With r2SCAN, we obtain for Pb$_5$Se$_4$Te (R$\bar{3}$m) an E$_{form}$ of -0.64 eV/atom.

With PBEsol, we obtain for CaZnGe (P6$_3$/mmc) an E$_{form}$ of -0.56 eV/atom.

Calculations on Cd$_2$MgZn$_3$Te$_6$ (P1) with SevenNet-0 (machine-learned potential) yield an E$_{form}$ of -0.56 eV/atom.

Calculations on Ti$_4$SnGeAs$_2$Te$_4$ (I$\bar{4}$2m) with rVV10 yield an E$_{form}$ of -0.43 eV/atom.

With AM05, we obtain for V$_4$Ni (C2/m) (remark: doubtful: it includes the strain energy of another functional's geometry) an E$_{form}$ of -0.06 eV/atom.

With r2SCAN, we obtain for LaOBr (P4/nmm) an E$_{form}$ of -3.40 eV/atom.

Calculations on AgHg$_2$GaTe$_4$ (I$\bar{4}$2m) with PET-OMAD-S (machine-learned potential) yield an E$_{form}$ of -0.17 eV/atom.

Calculations on MgTaNi2 (Fm-3m) with LDA yield an E$_{form}$ of -0.17 eV/atom.

With LDA, we obtain for Zn$_2$Hg$_2$STe$_3$ (R3m) (remark: doubtful: it includes the strain energy of another functional's geometry) an E$_{form}$ of -0.29 eV/atom.

With HSE06, we obtain for KCaBr$_3$ (R$\bar{3}$) an E$_{form}$ of -2.15 eV/atom.

With BEEF-vdW, we obtain for SrGeBr$_6$ (Fm$\bar{3}$m) an E$_{form}$ of -1.06 eV/atom.

Calculations on KIBr$_2$ (R$\bar{3}$m) with PBEsol yield an E$_{form}$ of -1.08 eV/atom.

With PBEsol, we obtain for MgZnSeS (Pna2$_1$) an E$_{form}$ of -1.03 eV/atom.

Calculations on MgCu$_2$GeTe$_2$Se$_2$ (Fmm2) with revTPSS (remark: doubtful: it includes the strain energy of another functional's geometry) yield an E$_{form}$ of -0.31 eV/atom.

With PBEsol, we obtain for FePd$_3$Al$_4$ (P4/mmm) an E$_{form}$ of -0.77 eV/atom.

With PBEsol, we obtain for RbAgI$_2$O$_6$ (Pm) an E$_{form}$ of -0.65 eV/atom.